DFT results

Task: estimate the r²SCAN+rVV10 result for the (211) surface of Cs2Sr2(CO3)3 [I213] (remark: perhaps lowered by a distortion).
Answer: surface energy 0.69 J/m2

Task: estimate the DFT (PBEsol) result for Mo3Zn3N(311) surface [Fd-3m].
Answer: surface energy 2.36 J/m2

Task: estimate the r2SCAN meta-GGA result for CaAg8Mg15Ga8Te32(211) surface [I-4].
Answer: surface energy 0.42 J/m2

Q: What does r²SCAN+rVV10 give for the (101) surface of Ba2SnTe3 [Pnma] (remark: perhaps lowered by a distortion)?
A: The surface energy is 0.43 J/m2.

Q: What does r²SCAN+rVV10 give for Ag4SnSe5(01-2) surface [P-1]?
A: The surface energy is 0.30 J/m2.

Task: estimate the r2SCAN meta-GGA result for GeSiS4(010) surface [I222].
Answer: surface energy 0.04 J/m2

Task: estimate the r2SCAN meta-GGA result for ScCo3Si2(10-10) surface [P6/mmm] (non-spin-polarized).
Answer: surface energy 2.58 J/m2

Task: estimate the r²SCAN+rVV10 result for cesium strontium bromide(121) surface [Pnma].
Answer: surface energy 0.32 J/m2

Task: estimate the r2SCAN meta-GGA result for Zn16Si16Sb31P(100) surface [C2] (remark: may be polar).
Answer: surface energy 0.73 J/m2

Q: What does r²SCAN+rVV10 give for Nb2Te2S(10-1) surface [P21/m]?
A: The surface energy is 0.15 J/m2.

Q: What does r²SCAN+rVV10 give for Ce2CoCuGe4(113) surface [Amm2]?
A: The surface energy is 1.30 J/m2.

Task: estimate the r2SCAN meta-GGA result for tetragonal lanthanum dicarbide(110) surface [I4/mmm].
Answer: surface energy 0.66 J/m2

Task: estimate the r2SCAN meta-GGA result for Be8Sn8BiAs12P3(11-1) surface [C2] (remark: may be polar).
Answer: surface energy 0.82 J/m2

Q: What does r2SCAN meta-GGA give for LiRhGa2(110) surface [Fm-3m]?
A: The surface energy is 1.03 J/m2.

Task: estimate the r2SCAN meta-GGA result for Li2Nb4O11(20-1) surface [C2/c].
Answer: surface energy 0.91 J/m2

Q: What does r²SCAN+U+rVV10 give for a (001)-oriented surface of harmunite (calcium ferrite)?
A: The surface energy is 1.60 J/m2.

Task: estimate the r2SCAN meta-GGA result for the (010) surface of Ta11RuSi24 [C2].
Answer: surface energy 2.27 J/m2

Q: What does r²SCAN+rVV10 give for Al2SbP(100) surface [P-4m2]?
A: The surface energy is 0.85 J/m2.

Task: estimate the DFT (PBEsol) result for beta-yttrium trialuminide(20-25) surface [R-3m].
Answer: surface energy 1.38 J/m2

Q: What does r2SCAN meta-GGA give for the (001) surface of SrPt2As2 [P21/c]?
A: The surface energy is 0.65 J/m2.

Task: estimate the r2SCAN meta-GGA result for Ce3Te4(100) surface [I-43d].
Answer: surface energy 0.51 J/m2

Task: estimate the r²SCAN+rVV10 result for Ag3ZrTe4(111) surface [P-43m].
Answer: surface energy 0.52 J/m2

Task: estimate the r2SCAN meta-GGA result for RuSi26C27(311) surface [F-43m] (remark: perhaps lowered by a distortion).
Answer: surface energy 3.88 J/m2

Task: estimate the r2SCAN meta-GGA result for the (110) surface of Cr3B4 [Immm].
Answer: surface energy 2.61 J/m2